DFT results

| Formula | Space group | Method | Remark | Mean electron mass [electron masses] |
|---|---|---|---|---|
| BrCa2LiO2 | R-3m, no. 166 | r2SCAN | - | 0.54 |
| Rb2BaSnI6 | R3 | rev-vdW-DF2 | - | 0.84 |
| Ga2Li2STe3 | C2, no. 5 | r2SCAN+D3(BJ)-ATM | - | 0.48 |
| BrCsIK | R3m, no. 160 | MS2 | - | 0.39 |
| Br2CdGe2O2 | C2/m, no. 12 | LDA | - | 0.40 |
| YGa4ScN6 | P3m1 | r2SCAN | - | 0.23 |
| Y3GaAlN5 | I4mm | r2SCAN | doubtful | 0.16 |
| Ca3O4Pt | I4/mmm, no. 139 | PBEsol | - | 0.84 |
| Bi2Cs2MgSr | P-4m2, no. 115 | HSE06 | - | 0.13 |
| BiLaO6Sc2 | Imm2, no. 44 | SCAN | - | 0.73 |
| O6Ra2SnZr | Fm-3m, no. 225 | PBEsol | - | 0.45 |
| CaPdO3 | P63mc | PBEsol | doubtful | 3.39 |
| AsHMgRa | P3m1, no. 156 | PBEsol | doubtful | 0.28 |
| Ca2GeP4Sn | I-4, no. 82 | HSE06 | - | 1.18 |
| Bi4Se3STe2 | Pm | r2SCAN | - | 0.16 |
| Sn2GeSi7 | R3m | HSE06 | - | 0.28 |
| AsB4P2Sb | Amm2, no. 38 | GFN1-xTB (tight binding) | doubtful | 0.34 |
| AlGaIn2SSeTe2 | Cm, no. 8 | OFR2 | - | 0.37 |
| MgSeTe4Zn4 | R3m, no. 160 | TASK | - | 0.22 |
| LuScAs2O8 | I-4m2 | r2SCAN | - | 0.52 |
| In2Ga2TeSeS2 | Cm | PBEsol+D3(BJ) | - | 0.13 |
| Cd2MgSe6Zn3 | Cm, no. 8 | r2SCAN | - | 0.13 |
| As4Ca3In2 | C2/m, no. 12 | PBEsol | - | 0.29 |
| Na2Hg2TeSe | C2/m | PBEsol | - | 0.29 |